DFT results

* Mn2Au3Al [P4mm], (110) surface, 4.8 Å film: GGA-PBEsol magnetic moment 1.40 μ_B/atom
* uranium arsenide [Pm-3m, #221], (110) surface, 7.3 Å thin film: GGA-PBEsol magnetic moment 1.34 μ_B/atom